A Ga atom (bonded to 4 O; 3.43 Å from the defect) at an O vacancy holding one H (charge +1; as H on metal; the missing O was bonded to 4 In; nearest metals In at 2.2 Å, In at 2.3 Å, In at 2.5 Å, In at 2.5 Å and Ga at 3.5 Å) in amorphous InGaZnO4 of low density (5.53 g/cm³) was studied in r²SCAN (remark: not checked against measurements; a learned potential made the glass; without the cell's charged background, about 0.2 eV higher per unit of positive charge; with the core hole its sign may differ), where its initial-state Ga 1s core-level binding energy shift relative to the Ga average in the defect-free film equals 0.34 eV and its initial-state Ga 1s core-level shift (CLS) from the same atom's binding energy in the pristine structure equals 0.23 eV.